A Ga atom (bonded to 4 O at 1.84 to 1.87 Å) in amorphous InGaZnO4 (cooled at 3 K/ps) (defect-free, quenched sample 1) was studied in HSE06 on r2SCAN geometries (remark: such values missed their lab check; a learned potential made the glass), where its nuclear quadrupole coupling constant C_Q of ⁷¹Ga equals 25.8 MHz.
Within GGA-PBEsol, the band of the antisymmetric deformation of CH3 bonded to N (mixed with the umbrella of CH3 bonded to N; the lower in wavenumber of 2 such; 2 modes per cell) at the reacting site after the step SiMe3(NMe2) → SiMe3* + NMe2* on bare AlN(10-10) (0.9 nm² cell) (remark: not checked against measurements; the product may have lower forms) is found to have an infrared band strength per cell for out-of-plane polarisation of 2.8 km/mol.
one Y atom on free-standing graphene with a trivacancy was studied in HSE06+rVV10 on r2SCAN+rVV10 geometries (remark: the same calculation in r2SCAN+rVV10 missed its lab check), where its E_ads at the most favorable site, referenced to the isolated atom, positive for binding equals 7.36 eV, its energy of the transition state for crossing the sheet, with the free atom as zero equals -6.65 eV, its ΔE at the most stable site, relative to an adatom on the defect-free sheet equals -5.67 eV and its transition-state energy of through-layer migration, adatom on the pristine layer as reference equals -4.95 eV.
Within ωB97X-D3(BJ), the transition state of the gas-phase reaction Si(CH3)3(N(CH3)2) + cyclo[OSiH2OSiH2] → Si(CH3)3(OSiH2OSiH2N(CH3)2) (singlet path; second reactant: a molecular model of a siloxane ring of two Si; surface modeled: silica) is found to have a magnitude of ν_imag of 116 cm⁻¹ and a sum of Hirshfeld charges on the atoms of the first reactant of 0.18 e.
one Rh adatom on freestanding perfect 1H-MoS2 monolayer with the in-plane lattice expanded by 2% biaxially was studied in rev-vdW-DF2 on r2SCAN+rVV10 geometries (remark: not checked against measurements), where its energy barrier for passing through the monolayer from the landing site equals 2.82 eV.
Within PBEsol ΔSCF on r2SCAN+rVV10 geometries, an F atom (bonded to Mo, and to Al of the surface; F-Mo 2.26 Å, F-surface Al 1.81 Å; one of 2 alike) of intact adsorbed MoF6 on RuAl(110) (clean surface) (1.00 nm⁻² coverage) (remark: its lab check passed, but had no case like this; partly dissociated, with a bond stretched by over 18%; at best metastable, as a reacted form is lower) is found to have an E_B(F 1s) (E_F = 0, calibrated to one experimental line) of 684.27 eV.
An O atom (bonded to 2 In and 2 Ga at 1.90 to 2.33 Å) in indium gallium oxide (amorphous, 2 In per 1 Ga) (defect-free quenched configuration #2) was studied in HSE06 on r2SCAN geometries (remark: such values missed their lab check; a learned potential made the glass), where its ¹⁷O QCC (C_Q) equals 2.37 MHz.
The complex formed by H at an interstitial site and a substitutional B atom (H(i)–B(C)) in cubic diamond (carbon) (minimum-energy configuration at every charge state) was studied in HSE (remark: the pair may not be bound), where its lowest principal value of the defect elastic dipole, q = -2, Fermi energy at the valence-band maximum (expansion positive) equals 8.5 eV, its P_2 (principal elastic dipole components ordered P_1 ≤ P_2 ≤ P_3, positive = expansive), q = -2, E_F = E_VBM equals 8.7 eV and its largest principal value of the elastic dipole tensor in charge state -2 with the Fermi level at the VBM (positive for lattice expansion) equals 47.1 eV.
Within HSE06 (relaxed in HSE06) + transition-state theory with r2SCAN prefactors, amorphous indium gallium zinc oxide (In:Ga:Zn = 2:2:1 in atomic ratio) with interstitial hydrogen (structure 5, 168 atoms per cell) (remark: a learned potential made the glass; the activation energy is too high, to judge by measurements) is found to have a log10 of the defect diffusivity in cm²/s, charge +1, 100 °C of -17.9, a log10 of the defect diffusivity in cm²/s, charge +1, 200 °C of -14.3, a log10 of the defect diffusivity in cm²/s, charge +1, 300 °C of -11.9 and a log10 of the defect diffusivity in cm²/s, charge +1, 400 °C of -10.3.
Within rev-vdW-DF2, an Al(CH3) overlayer on the Al-terminated (110) face of γ-TiAl (cell cross-section 1.37 nm^2) (remark: not checked against measurements; at best metastable in rev-vdW-DF2) is found to have an E_form per adsorbate (mean, 10.2 nm⁻², reference states Al(s), CH4(g), H2(g)) of 0.31 eV and an E_form per adsorbate (mean, 11.0 nm⁻², reference states Al(s), CH4(g), H2(g)) of 0.47 eV.
Tetrakis(tert-butoxo)hafnium adsorbed on a full inhibitor layer of butylphosphonic acid (bound by BuPO3H2 + OH* → PC4H10O3* + H2O; 3.4 per nm²), less one molecule per cell, on amorphous SiO2 surface bearing 4.1 OH groups per nm² (at a gas pressure of 10 Pa, in a 1.45 nm² simulation cell) was studied in transition-state theory on ωB97M-V//r2SCAN+rVV10 (remark: not checked against measurements; one patch of a glass that a learned potential made; the slab has a lower form; with estimated vibrations), where its log10 θ_eq of the intact molecule at 250 °C, neglecting reactions equals -7.3.
the gas-phase reaction Ru(dmbd)(CO)2 + C6H5OH → RuH(OC6H5)(dmbd)(CO)2 (second reactant: a molecular model of a phenolic hydroxyl; surface modeled: an oxidised carbon mask, or a resist; dmbd: 2,3-dimethylbutadiene) was studied in PBE0-D3(BJ)//ωB97X-D3(BJ) (ωB97X-V for some structures) (remark: not checked against measurements), where its ΔH_r(T = 298 K) equals 3.1 kJ mol⁻¹.
an extra Ba atom in fluorosilicate glass (SiOF) with 7% F (ε_F = E_g/2, referenced to the VBM) was studied in HSE06 on r2SCAN geometries (remark: not checked against measurements; the glass is a bond-switching model), where its minimum-energy charge state q equals 2 e.
An inhibitor layer of methanethiol (bound by MeSH → CH3S* + ½ H2) on bare TiN(100) (1.78 nm² cell) was studied in RPBE//r2SCAN+rVV10 (remark: r2SCAN+rVV10 missed its lab check on layers' densities and losses; its electronic state is in doubt), where its mean reaction energy of the molecules added between 0 and 0.6 per nm² equals -0.53 eV, its mean reaction energy of the molecules added between 0.6 and 1.1 per nm² equals -0.53 eV, its mean reaction energy of the molecules added between 1.1 and 2.2 per nm² equals -0.38 eV, its mean reaction energy of the molecules added between 2.2 and 2.8 per nm² equals -0.45 eV, its mean reaction energy of the molecules added between 2.8 and 3.4 per nm² equals -0.44 eV and its mean reaction energy of the molecules added between 3.4 and 3.9 per nm² equals -0.34 eV.
YPdPb in P-62m (structure optimized with r2SCAN) was studied in HSE06 + Boltzmann transport with a constant mean free path (remark: the same calculation in r2SCAN missed its lab check; so anisotropic that a polycrystal's value can lie far from the mean), where its effective carrier density derived from the magnitude of the averaged Hall coefficient at 295 K equals 0.653 ×10²² cm⁻³ and its Hall mobility at 295 K divided by the mean free path in nm equals 3.54 cm²/(V s).
Within LAK on r2SCAN geometries, a Ga atom (bonded to 5 O; 3.82 Å from the defect) at an O vacancy holding one H (charge -1; as H on metal; the missing O was bonded to 3 Ga; nearest metals Ga at 1.8 Å, Ga at 1.9 Å, Ga at 2.2 Å, Ga at 3.3 Å and Ga at 3.9 Å) in amorphous In-Ga oxide (In:Ga = 1:5) (remark: such values missed their lab check; a learned potential made the glass; metals trap two of the electrons, and in HSE06 such forms are almost never as stable as charge +1) is found to have a nuclear quadrupole coupling constant C_Q of ⁷¹Ga of -9.9 MHz.